- HfVTi₂N₄ [Cmmm, orthorhombic]: GGA-PBEsol lowest optical phonon at the zone centre (negative if imaginary) 97.93 cm⁻¹
- La₄SnPb₃O₄ [I4mm, tetragonal]: MACE-MPA-0 (machine-learned potential) volume 23.9 Å³/atom
- Cd₂GeSiN₄ [I-4, tetragonal]: B3PW91 calculated smallest direct gap 3.241 eV
- Y₃GeC [Pm-3m, cubic]: r²SCAN density of states within about 0.4 eV of the Fermi level 0.408 states/eV per atom, highest zone-centre vibration of the computed cell 518.5 cm⁻¹
- Sc₂Ti₃N₄ [P-3m1, trigonal], lattice parameters set to Sc₂Hf₃N₄ values: GGA-PBEsol phonon-limited resistivity at 300 K 88.8 μΩ cm
- HfTi2Ga [P4/mmm]: PET-MAD-S 1.6 (machine-learned potential) bulk modulus 99 GPa
- Sr₆Bi₃IBr₂ [C2/m, monoclinic]: HSE calculated band gap 1.30 eV
- Ca₂AuMg [P4/mmm, tetragonal]: MACE-MPA-0 (machine-learned potential) (remark: without LO-TO splitting) highest zone-center phonon frequency 216 cm-1